Calculated properties

With HSE06, we obtain for BGa2InP4 (P-42m, no. 111) a theoretical smallest direct gap of 1.546 eV.

Calculations on As2CsO8Ta (C2/m, no. 12) (under biaxial strain of -0.5% in the (010) plane) with LC-ωPBE yield a theoretical smallest direct gap of 10.78 eV.

Calculations on GaNaO4Pb2 (I-42m, no. 121) (with the lattice vectors of NaCd2GaO4) with HSE06 yield a theoretical smallest direct gap of 2.063 eV.

Calculations on SnPb4S2Te3 (I4mm) (+1.6% biaxial strain in the (001) plane, other dimensions held) with SCAN+rVV10 yield a theoretical smallest direct gap of 0.326 eV.

Calculations on AgLaPbSe3 (P2_1/m, no. 11) with PBEsol yield a theoretical smallest direct gap of 1.229 eV.

Calculations on octafluoronaphthalene (C10F8) (at a pressure of 0.5 GPa) with HSE06+D3(BJ) yield a theoretical smallest direct gap of 4.044 eV.

Calculations on AsLa3S3 (P2_1/m, no. 11) (uniaxial [001] strain of -0.8%) with HSE06 yield a theoretical smallest direct gap of 0.786 eV, an energy relative to the unstrained cell of 0.447 meV/atom and a uniaxial stress, positive in tension of -0.621 GPa.

Calculations on CCsFO3Sr (P-6m2, no. 187) ((11-20) biaxial strain, ε_∥ = -3%, ε_⊥ = 0) with r2SCAN yield a theoretical smallest direct gap of 5.062 eV.